Computed values

Within r2SCAN+rVV10, a surface Co atom (bonded to 9 Co, and to Si of the adsorbate; level with the adsorbate-free surface's top heavy atom; one of 2 alike) beside the adsorbed product of the step SiMe3* → SiMe2* + Me* (earlier: SiMe3(NMe2) dissociates at its bond to NMe2) on Co(0001) (clean surface) (coverage 1.19 per nm²) (remark: the product may have lower forms) is found to have a shortest bond length Co-Co of 2.41 Å, a longest bond length Co-Co of 2.51 Å and a bond length Co-Si (to the adsorbate) of 2.29 Å.